Simulation summary

Mo$_4$GaSe$_4$S$_4$ in Cm, no. 8, Ga$_{i}^{0}$ defect, 26-atom cell, from the pure elements by PBE (remark: doubtful: it includes the strain energy of another functional's geometry) -> formation energy 2.49 eV
KBa$_4$Sb$_3$O in Fmmm, no. 69, Y$_{Ba}$ defect, 1 in 16 by PBE (remark: doubtful) -> substitution energy E$_{sub}$ 0.35 eV